Calculations on CuIn$_{3}$Sb$_{2}$Te$_{2}$ (#115) with SG4 yield a formation energy of -0.1 eV per atom.
Calculations on Mn2Fe2Pt3 (Imm2) with DFT (r2SCAN) (remark: doubtful: it relaxed to a cell whose proportions differ from the given one's by over 8%) yield a formation energy of -0.2 eV per atom.
Calculations on CSe$_{2}$Ti$_{6}$ (#12) with TM yield a formation energy of -0.9 eV per atom.
Calculations on Ca$_{2}$InLaSi (#107) with DFT-PBEsol yield a formation energy of -0.4 eV per atom.
With PET-OMat-S (machine-learned potential), we obtain for scandium(III) telluride (#70) a formation energy of -1.2 eV per atom.
With DFT-PBEsol, we obtain for F$_{6}$GaInPb (#149) a formation energy of -2.3 eV per atom.
Calculations on InPd$_{4}$Sc$_{2}$Zn (#5) with PET-OMAD-S (machine-learned potential) yield a formation energy of -0.8 eV per atom.
Calculations on La3Hg2Sn4 (C2/m) with optB88-vdW yield a formation energy of -0.7 eV per atom.
With r2SCAN+D3(BJ), we obtain for LuPTeZn (#166) a formation energy of -1.0 eV per atom.
With hybrid DFT (HSE06), we obtain for Mo$_{2}$PtSe$_{4}$Te$_{2}$ (#156) (remark: doubtful: it includes the strain energy of another functional's geometry) a formation energy of -0.3 eV per atom.
Calculations on O$_{8}$Pd$_{3}$ (#148) with vdW-DF2 (remark: doubtful: it includes the strain energy of another functional's geometry) yield a formation energy of -0.3 eV per atom.
Calculations on Au$_{2}$MnPt (#123) with DFT (LDA) (remark: not the ground state) yield a formation energy of 0.0 eV per atom.